Simulation summary

ZrAuIn (P6_3mc) by TM → theoretical electronic band gap 0.0 eV
ZrGaAl2 (P4/mmm), Zr_i^{×} center, 32-atom cell by DFT (r2SCAN) → maximum change in position of a host atom 2.806 Å
BaSn2Ge2 (I4/mmm), C_i^{×} center, 25-atom cell by r²SCAN+SOC (remark: doubtful) → mean density of states in a window of roughly ±0.4 eV centred on EF 0.358 states/eV per atom
FeRh2Al8 (Immm) by MACE-MPA-0 (machine-learned potential) (remark: not the ground state) → incompressibility 133 GPa
Mn4Co3Ni (P4/mmm), (110)-oriented surface, 8.0 Å film by r²SCAN+rVV10 → mean density of states in a window of roughly ±0.2 eV centred on EF 0.521 states/eV per atom, largest on-site spin moment 3.830 Bohr magnetons
FeSeF (P3m1) by DFT (LDA) → mean density of states in a window of roughly ±0.4 eV centred on EF 1.003 states/eV per atom, spin polarization near the Fermi level -38.04 %, largest on-site spin moment 2.885 Bohr magnetons
Li2RaGeSe4 (I-42m), (100) surface, 3.5 Å film by hybrid DFT (HSE06) → theoretical electronic band gap 2.6 eV
Zr2CoS4 (Cm) by DFT (PBEsol) → total magnetic moment per atom 0.1 μB per atom